DFT results

Crystal	Symmetry	Case	Functional	Remark	Result	expt.
CuAlI₃Br	Cm	-	optB88-vdW	-	electron effective mass 0.65 mₑ	-
CdHgSTe	R3m	-	Stillinger-Weber (force field)	-	C44 19.69 GPa; Poisson's ratio νH in the Hill approximation 0.321; longitudinal sound speed in the polycrystalline material 3.417 km s⁻¹; transverse sound velocity vt of the polycrystalline aggregate 1.753 km s⁻¹; Debye characteristic temperature from elastic data 190.0 K	-
In₂Ga₃As₅	R3m	-	r2SCAN	-	D_calc 5.392 g cm⁻³; mean nearest-neighbor separation 2.499 Å; unit-cell edge length a 4.133 Å; unit-cell parameter c 50.81 Å; mean bond length between the As site and its 4 nearest neighbours 2.536 Å	-
Sr2ZrTiO6	Pmm2	-	MACE-MPA-0 (machine-learned potential)	-	volume 13.6 Å³ per atom	-
CoMnFeS₄	Imma	-	MACE-MPA-0 (machine-learned potential)	not the ground state	compression modulus 86 GPa	-
CuBiO₂	R3̄m	-	SevenNet-l3i5 (machine-learned potential)	without LO-TO splitting	top zone-centre optical mode 372 cm-1	-
Rb₃CuO₂	R3̄c	-	PBE	doubtful	harmonic average of the effective mass of holes over crystal directions 5.958 mₑ	-
TiO₂	Pnma	-	SevenNet-l3i5 (machine-learned potential)	-	relative energy vs. the Pbca polymorph -5.61 meV/atom	-
HgZn₄S₅	R3m	-	PBEsol	-	unit-cell edge length a 3.848 Å; unit-cell parameter c 47.66 Å; D_calc 5.073 g cm⁻³; mean nearest-neighbor separation 2.336 Å; d_min(Zn–first shell) 2.304 Å; distance from Zn to its farthest first-shell neighbor 2.344 Å	-
TaSnS₂Se₂	P3m1	-	LDA	doubtful: it includes the strain energy of another functional's geometry	E_f -0.57 eV atom⁻¹	-
MgPbSSe	R3m	-0.8% biaxial strain in the (11-20) plane	PET-OMAD-S (machine-learned potential)	-	total energy per atom referenced to zero strain 0.974 meV/atom; average in-plane stress (σxx + σyy)/2 (tensile > 0) -0.857 GPa	-
ZrNb₅N₆	P6̄m2	-	PBEsol	-	volume 10.6 Å³ per atom	-
ScZnGaO₄	R3m	at the lattice parameters of ScZnAlO₄	LDA	-	harmonic average of the effective mass of holes over crystal directions 1.982 mₑ	-
Cs2PdC2	P-3m1	-	HSE06@PBE	-	computed bandgap 2.75 eV	-
Ge4SSe3	Pm	-	r2SCAN+rVV10	-	harmonic average of the effective mass of holes over crystal directions 1.249 mₑ	-
In₂Ga₄P₅As	Cm	uniaxial [100] strain of -3.6%	PET-OMAD-S+D3(BJ) (machine-learned potential)	-	volume 21.2 Å³ per atom	-
InAl2As3	P3m1	+0.8% uniaxial strain along [0001]	PBEsol	-	volume 24.7 Å³ per atom	-
MgAl	R3̄m	uniaxial [11̄00] strain of +0.5%	PBE+D3(BJ)	-	DOS within ~0.2 eV of EF 0.413 states/eV per atom; Fermi-surface average of vF 11.80 10⁵ m/s	-
Sn₃CGe₂	P3m1	-	r2SCAN+SOC	-	E_f 0.49 eV atom⁻¹	-
Bi₂RuFeO₆	R3	(0001) biaxial strain, ε = +2%	r2SCAN	doubtful: the average over energy may be far from the value at the Fermi level itself, and can even change the other way	DOS within ~0.2 eV of EF 0.591 states/eV per atom	-
InLiO	P4/mmm	(001) biaxial strain, ε = +1%	r2SCAN	-	lowest q = 0 optical phonon frequency ν_opt (minus sign if imaginary) 81.94 cm-1	-
Ti₃PtSi₄	Pm	uniaxial [001] strain of -3%	PBEsol	-	DOS within ~0.2 eV of EF 0.654 states/eV per atom; total energy per atom referenced to zero strain 4.313 meV/atom; uniaxial stress (tension positive) -2.852 GPa	-
GdAs2AlO6	R3	at 7.5 GPa	PBEsol	-	unit-cell edge length a 5.564 Å; unit-cell parameter c 13.44 Å; D_calc 5.948 g cm⁻³; mean nearest-neighbor separation 1.905 Å; mean bond length between the Gd site and its 3 nearest neighbours 2.139 Å	-
Rb₂PdAgF₆	I4/mmm	-	PW91	-	volume 17.2 Å³ per atom	-
B2PN	-	sheet	AM05	-	CBM depth below vacuum 3.24 eV	-
Sc₂VS₄Cl₂	I4/mmm	-	PBE	-	unit-cell edge length a 7.138 Å; unit-cell parameter c 10.10 Å; D_calc 2.194 g cm⁻³; mean nearest-neighbor separation 2.397 Å	-
Ge₇C	P4̄3m	(001) biaxial strain, ε = +1.5%	GFN1-xTB (tight binding)	-	DOS within ~0.2 eV of EF 0.098 states/eV per atom; total energy per atom referenced to zero strain 3.711 meV/atom; average in-plane stress (σxx + σyy)/2 (tensile > 0) 1.799 GPa	-
TiIrO₃	R3	-	PET-OMat-S (machine-learned potential)	-	volume 11.0 Å³ per atom	-
spinel CdY₂S₄	Fd3̄m	-	optB88-vdW	-	E_f -1.95 eV atom⁻¹	-
ZrSiO4	Cmc21	-	MACE-MPA-0 (machine-learned potential)	-	E_f -3.06 eV atom⁻¹	ZrSiO4 (phase not stated): formation enthalpy = -2036 kJ/mol (298 K)
NaCa₄AsO₃	P6̄m2	-	r2SCAN	-	harmonic average of the effective mass of holes over crystal directions 2.492 mₑ	-
GaAl₃As₄	Amm2	(100) biaxial strain, ε = +1.2%	GW (G0W0@PBE)	-	computed minimum direct band gap 1.795 eV	unstrained Ga0.25Al0.75As (alloy, F-43m): smallest direct gap = 2.42 eV (300 K, Schottky barrier photoresponse)